We ran r2SCAN meta-GGA on a neutral Te vacancy defect in rhombohedral RbSbTe₂ [#166] (28-atom supercell) and found that its theoretical largest gap near EF is 0.602 eV and its theoretical energy gap between occupied and unoccupied states is 0.602 eV.
We ran r2SCAN meta-GGA on tetragonal U-Fe-Sn compound U₂Fe₂Sn [#127] and found that its electronic DOS in a window of about ±0.2 eV centered on the Fermi energy is 0.604 states/eV per atom.
We ran r²SCAN+D3(BJ)-ATM on a substitutional Zn impurity at the Ga site (site 2 of 3) in rhombohedral ScGa₃Al₃N₇ (scandium gallium aluminum nitride) [#160] (16.7% Zn-doped) (remark: doubtful: the moment doesn't fit the electron count, so bands are partly filled on this k-mesh) and found that its M_tot per cell is 0.750 Bohr magnetons and its maximum spin magnetic moment on a single atom is 0.344 Bohr magnetons.
When the trigonal La₃N₂S(112̄0) surface [#164] (5.7 Å thick film) is calculated with HSE06 hybrid DFT (remark: doubtful: it includes the strain energy of another functional's geometry), the surface formation energy is 1.3 J m-2.
We ran PBEsol+D3(BJ)+U on the (11-20) surface of LiDySe2 [R-3m] (4.0 Å film) and found that its maximum spin magnetic moment on a single atom is 4.959 Bohr magnetons.
We ran SG4 on Ce substituting for Zr in monoclinic ZrO2 [P21/c] (1 in 8) and found that its substitution energy E_sub is 0.8 eV.
When the (001) surface plane of monoclinic La₃Au₂Si₄ (lanthanum gold silicide) [#12] (8.3 Å thick film) is calculated with WC (remark: doubtful: it includes the strain energy of another functional's geometry), the surface formation energy is 1.2 J m-2.
When orthorhombic V-Ni compound V₃Ni₅ [#55] is calculated with HISS, the electronic DOS in a window of about ±0.4 eV centered on the Fermi energy is 0.607 states/eV per atom.